At the MACE-MPA-0 (machine-learned potential) level, delafossite YCuO2 (space group R-3m, rhombohedral) ((11-20) in-plane biaxial strain of +2%) shows a volume of 16.3 Å³ per atom.